monoclinic O₂Zr (P2₁/c, No. 14)
functional: PET-OMat-S (machine-learned potential)
lowest zone-center optical phonon frequency (negative if imaginary): 92.58 cm^-1